Formula & System & Method & Remark & Equilibrium charge state for any Fermi level position in the Ge gap [e] \\
\hline
normal Ge-Ge bond near the interface between nitrided GeO₂ and Ge(001) & 0.1 Å into the amorphous GeO2 from interface 2, at a site bonded to 3 Ge + 1 O & TASK & one site in one model; shallow levels aren't counted & 0.00 \\